{"compound": "thermal ALD of Cu on Cu(111) from [Cu(iPr-amd)]2, then O3, then H2", "system": "doses: 10 Pa for 2 s then 100 Pa for 10 s then 100 Pa for 10 s, with 5 s purges, iPr-amd: N,N'-diisopropylacetamidinate", "method": "a mean-field microkinetic model on RPBE//rev-vdW-DF2 (worse than guessing on published processes)", "remark": "this model missed its lab check; the precursor already loosens a ligand as it lands; the model has no sink for the precursor's carbon, so any that stays limits growth; saturation is unsure, as dense layers rebuild the surface; no growth of Cu; that may be false, as this functional puts deposition too far uphill", "net Cu deposition per ALD cycle at 300 °C [atoms/nm²]": 0.00, "net Cu deposition per ALD cycle at 400 °C [atoms/nm²]": 0.00}